First-principles data

PBE+D3(BJ) gives TlSbO2 (P4mm, #99) a lattice parameter a of 3.801 angstrom, a cell length c of 5.164 angstrom, a ρ of 7.973 g/cm3, an average nearest-neighbor distance of 2.214 angstrom, a d_min(Tl–first shell) of 2.534 angstrom and a largest Tl–ligand distance in the first coordination shell of 2.534 angstrom.